First-principles data

revPBE gives Cs2Te3 (Cmc21) an electron effective mass of 0.48 m_e.

vdW-DF-cx predicts that the (0 0 1) rocksalt ScBi surface (14.9 Å slab) has a specific surface energy of 0.70 J/m2.

PBE0@PBE gives the (11-20) surface of GaAl3O6 (R-3) (7.3 Å film) a valence band maximum below the vacuum level of 9.01 eV.

PBE gives Nb$_2$CN (#44) an atomic volume of 11.2 Å^3/atom.

SevenNet-l3i5 (machine-learned potential) gives TlAgAl2F8 (I4/mmm) an atomic volume of 14.1 Å^3/atom.

rev-vdW-DF2 predicts that Sn$_4$P$_4$IBr$_3$ (#1) (remark: doubtful) has a reciprocal of the direction-averaged inverse hole effective mass of 0.365 m_e.

AM05 predicts that Au$_{\mathrm{Ag}}$ (site 1 of 2) in Ag (#166) (with 8.33% gold) has an electronic density of states near the Fermi level (within about 0.4 eV) of 0.278 states/eV per atom.

PET-MAD-S 1.6 (machine-learned potential) gives VTiTaHfSi8 (Cm) an atomic volume of 14.4 Å^3/atom.

PBE predicts that Ni$_2$CuSn (#40) (remark: doubtful: it includes the strain energy of another functional's geometry) has an E$_f$ of -0.05 eV/atom.

PET-MAD-S 1.6 (machine-learned potential) gives Sc$_3$InAlN$_5$ (#107) an E$_f$ of -1.53 eV/atom.

PBEsol predicts that the (1 0 0) Cd$_2$MgSe$_3$ surface (#119) (4.3 Å slab) has a specific surface energy of 0.34 J/m2.

PBE+D3(BJ) gives ScSbSe2Te (R3m) an E$_f$ of -0.85 eV/atom.